{"compound": "Ba2PdO3", "space_group": "Immm", "method": "r²SCAN", "shear modulus [GPa]": 47, "Young's modulus [GPa]": 122}
{"compound": "Sc5Rh2Ga4", "space_group": "Pbam", "system": "(041)-oriented surface", "method": "r²SCAN", "surface energy [J/m2]": 1.42}
{"compound": "PtTe", "space_group": "R-3m", "system": "(0001)-oriented surface", "method": "the study of adsorption in BEEF-vdW (on RPBE's structures)", "spread of the adsorption energy of O over BEEF-vdW's ensemble [eV]": 0.12, "spread of the adsorption energy of OOH over BEEF-vdW's ensemble [eV]": 0.30, "spread of the adsorption energy of O less that of OOH over BEEF-vdW's ensemble [eV]": 0.20}
{"compound": "Ca2CuO2Cl2", "space_group": "I4/mmm", "method": "r²SCAN+rVV10", "elongation of the equilibrium shape": 1, "flatness of the equilibrium shape": 3.72, "share of the equilibrium shape on its main form of face [%]": 64, "mean surface energy of the equilibrium shape [J/m²]": 0.50, "formation energy of a 5 nm particle [eV per atom]": -2.324, "sphericity of the equilibrium shape": 0.70}
{"compound": "CrHf14ZrO32", "space_group": "P1", "method": "HSE06", "computed band gap [eV]": 2.75}
{"compound": "Heusler ScCu2Al", "system": "(331)-oriented surface", "method": "r²SCAN", "surface energy [J/m2]": 1.66}
{"compound": "Hf2Pd3Zn", "space_group": "P-3m1", "system": "(0001) surface", "method": "r²SCAN", "remark": "on (0001), S next to Hf and Zn, H to Hf and Pd", "energy of H2S's fragments side by side in r2SCAN [eV]": -1.57}
{"compound": "Ta2NbRh3", "space_group": "Pmma", "system": "(310) surface", "method": "r²SCAN", "remark": "perhaps lowered by a distortion", "surface energy [J/m2]": 2.49}
{"compound": "InMo4O6", "space_group": "P4/mbm", "method": "r²SCAN", "magnetic moment [μB/atom]": 0.00}
{"compound": "BaBiO(BO3)", "space_group": "Pnma", "system": "(100)-oriented surface", "method": "r²SCAN+rVV10", "surface energy [J/m2]": 0.61}
{"compound": "Sc4Ga3Si", "space_group": "Pmm2", "method": "r²SCAN", "mean energy of a set of vacancies [eV]": 2.10}
{"compound": "Pd3Au2Bi", "space_group": "P4/mmm", "system": "(113)-oriented surface", "method": "RPBE", "adsorption energy of OH by RPBE [eV]": 0.97}